Simulation summary

When BiRhSb (P21/c) is calculated with r²SCAN, the number of electrons in occupied 5s states per Sb atom is 1.7, the centroid of the occupied Sb 5s PDOS (E_F = 0) is -9.55 eV, the number of electrons in occupied 5p states per Sb atom is 3.2 and the centroid of the occupied Sb 5p PDOS (E_F = 0) is -3.39 eV. We ran r²SCAN on 155Gd Mössbauer spectroscopy of PtGdSi (I41md) and found that its Gd isomer shift relative to the SmPd3 source is 0.49 mm/s, its Gd quadrupole coupling constant is 1.13 mm/s and its zz component of the Gd electric-field-gradient tensor in its principal axis system is 2.58 ×10²¹ V/m².